Computed values

* Y$_2$Pt$_9$Ge in P4/mmm, no. 123: r2SCAN electric field gradient V$_{zz}$ at Y 0.59 ×10²¹ V/m², asymmetry parameter η of the Y EFG tensor 0.00, electric field gradient V$_{zz}$ at Ge -1.41 ×10²¹ V/m², asymmetry parameter η of the Ge EFG tensor 0.00, magnitude of the Ge quadrupole coupling constant 6.70 MHz, maximum germanium nuclear quadrupole resonance (NQR) frequency 1.12 MHz